1. ordered HfSSe$_{0.5}$Te$_{0.5}$ (space group Cm, #8), ordering with Cm symmetry, 50% of pairs unlike: r2SCAN+rVV10 (remark: doubtful: a label or description may not fit the structure that was computed) relative energy vs. the Pm ordering with 60% heteroatomic pairs -7.703 meV per atom